First-principles data

When Ca$_{3}$MgSe$_{4}$ [Pm-3m] is calculated with r2SCAN+rVV10, the mass density is 3.89 g/cm3, the formation energy ΔE$_{cp}$ relative to the most competing phases is 45 meV atom⁻¹ and the cohesive energy is 4.48 eV/atom.

When AlPO$_{4}$ [R3m] is calculated with r²SCAN, the incompressibility is 55 GPa. In the lab, AlPO4 (α-quartz type, P3121) shows a bulk modulus of 29.3 GPa (298 K, adiabatic, Hill average from single-crystal constants, ultrasonic pulse).